Computed values

| compound | space group | method | remark | result |
|---|---|---|---|---|
| monolayer WS2 on Sb(0001) | - | r2SCAN+rVV10 with HSE06 band edges | this method failed a lab check: a barrier's change between two contacts, against spectra | electron barrier 0.371 eV; hole barrier 1.70 eV |
| PtTeSe on antimonene | - | r2SCAN+rVV10 | - | binding energy 14.8 meV/Å²; spacing 3.43 Å; interface dipole 0.374 eV |
| P42/mnm MoO2(100) on C2221 Y3TaO7(110) | - | r2SCAN+rVV10 with HSE06 band edges | this method failed a lab check: a barrier's change between two metals on one substrate | electron barrier 1.68 eV; hole barrier 3.38 eV |
| film of cubic ruthenium aluminide (111) on rhombohedral yttrium oxyfluoride (0001) | - | r2SCAN+rVV10 | - | shortest distance across 2.49 Å; interface dipole 0.696 eV |
| film of zinc-blende beryllium telluride (100) on tetragonal Sr3Ti2O7(001) | - | r2SCAN+rVV10 | - | work of separation 1.69 J/m²; shortest distance across 1.50 Å; interface dipole 4.10 eV |
| trigonal SrMg2Sb2(0001)/rhombohedral yttrium iodide (0001) heterointerface | - | r2SCAN+rVV10 with HSE06 band edges | - | valence offset (film less substrate) 2.54 eV; conduction offset (film less substrate) 0.457 eV |
| cubic magnesium ditelluride (110)/tetragonal copper indium diselenide (110) heterointerface | - | r2SCAN+rVV10 with HSE06 band edges | - | valence offset (film less substrate) 0.0493 eV; conduction offset (film less substrate) 1.05 eV |
| fcc silver(111) on a rhombohedral potassium bromate (11-20) substrate | - | r2SCAN+rVV10 with HSE06 band edges | this method failed a lab check: a barrier's change between two metals on one substrate | electron barrier 1.27 eV; hole barrier 3.51 eV |
| cubic cadmium sulfide (111)B/rhombohedral indium monoselenide (0001) heterointerface, lattice match 2 | - | r2SCAN+rVV10 with HSE06 band edges | - | valence offset (film less substrate) 0.234 eV; conduction offset (film less substrate) 1.22 eV |
| pyrochlore bismuth iridate (100) on a tetragonal tin monoxide (001) substrate | - | r2SCAN+rVV10 with HSE06 band edges | this method failed a lab check: a barrier's change between two metals on one substrate | electron barrier 0.118 eV; hole barrier 0.124 eV |
| single-layer bismuth selenide/scandium(0001) interface | - | r2SCAN+rVV10 | the sheet didn't stay whole | unrelaxed work of separation 5.77 J/m²; spacing 1.79 Å; work function of the contact 3.75 eV; change of vacuum level on adding the sheet 1.35 eV |
| tantalum nitride contact to zinc sulfide (001) | - | r2SCAN with HSE06 band edges | this method failed a lab check: a barrier's change between two contacts on one III–V crystal; this method failed a lab check: a barrier's change between two nitrides or other such compounds on Si or Ge | electron barrier 1.46 eV; hole barrier 1.90 eV |
| gallium nitride channel with an a-Al0.6B0.4O0.91N0.39 dielectric | - | r2SCAN with hybrid band edges | a learned potential made the glass; this method failed a lab check: barrier for electrons | electron barrier 3.08 eV |
| ordered Mn3Ge0.5Si0.5 | P-6m2 | DFT (r2SCAN) | - | shear modulus 70 GPa; Young's modulus 169 GPa |
| Pt3Ca/a-SiO2 gate stack | - | DFT (r2SCAN) | a learned potential made the glass | effective work function 3.47 eV; work function of the parted electrode 2.74 eV; unrelaxed work of separation 1.23 J/m² |
| film of bcc sodium(110) on antifluorite lithium oxide (111) | - | r2SCAN+rVV10 | - | shortest distance across 3.20 Å; interface dipole 0.901 eV |
| P-3m1 MgI2(0001) on Fm-3m SrO(100) | - | r2SCAN+rVV10 with HSE06 band edges | - | valence offset (film less substrate) -2.01 eV; conduction offset (film less substrate) -2.65 eV |
| P6/mmm LaCu2(10-11) on F-43m BAs(110) | - | r2SCAN+rVV10 | this method failed a lab check: work of separation | work of separation 2.04 J/m² |
| Si0.375Ge0.625/germanium heterojunction, pseudomorphic on Si0.25Ge0.75(110) | - | HSE06 + SOC | - | electron barrier from the first layer into the second 0.0312 eV; hole barrier from the first layer into the second -0.347 eV; calculated first layer's gap 0.962 eV; calculated second layer's gap 0.646 eV |
| film of rhombohedral gallium oxide (0001) on hexagonal cadmium selenide (0001)A | - | r2SCAN+rVV10 | - | work of separation 0.996 J/m²; shortest distance across 2.34 Å; interface dipole 0.345 eV |
| Pnma GeS(100) on R-3m RbHoO2(10-11), fit 4 | - | r2SCAN+rVV10 | - | work of separation 0.228 J/m²; shortest distance across 3.37 Å; interface dipole 1.26 eV |
| cubic ruthenium aluminide (100) on a cubic rubidium auride oxide (100) substrate | - | r2SCAN+rVV10 with HSE06 band edges | this method failed a lab check: a barrier's change between two metals on one substrate | electron barrier 0.0219 eV; hole barrier 0.951 eV |
| film of pyrochlore gadolinium titanate (100) on trigonal cadmium metaarsenate (10-10) | - | r2SCAN+rVV10 | - | work of separation 1.55 J/m²; shortest distance across 1.84 Å; interface dipole -1.71 eV |
| film of tetragonal Nb4N5(100) on orthorhombic silver thiophosphate (100) | - | r2SCAN+rVV10 | this method failed a lab check: work of separation | work of separation 1.39 J/m² |
| film of C49 zirconium disilicide (001) on orthorhombic Li2PdO2(001) | - | r2SCAN+rVV10 | - | shortest distance across 1.83 Å; interface dipole 1.69 eV |
| CaFI/WSTe heterobilayer | - | r2SCAN+rVV10 | - | binding energy 12.9 meV/Å²; spacing 3.94 Å; interface dipole -0.0488 eV |
| Pm-3m VTc(110) on P63/mmc WSe2(0001) | - | r2SCAN+rVV10 with HSE06 band edges | this method failed a lab check: a barrier's change between two metals on one substrate | electron barrier 0.510 eV; hole barrier 0.905 eV |
| PtSSe/ZrSeS heterobilayer | - | r2SCAN+rVV10 with HSE06 band edges | - | electron barrier from the lower sheet into the upper 0.928 eV |
| film of cubic silicon(111) on cubic carbon(111) | - | r2SCAN+rVV10 | - | shortest distance across 1.95 Å |
| film of orthorhombic Pd3Te2(010) on tetragonal lead titanate (100) | - | r2SCAN+rVV10 | this method failed a lab check: work of separation | work of separation 0.952 J/m² |
| film of hexagonal gadolinium indate (10-10) on cubic boron phosphide (100) | - | r2SCAN+rVV10 | - | shortest distance across 1.33 Å; interface dipole -1.64 eV |
| film of cubic FeCo(110) on orthorhombic barium zinc oxysulfide (011) | - | r2SCAN+rVV10 | this method failed a lab check: work of separation | work of separation 1.41 J/m² |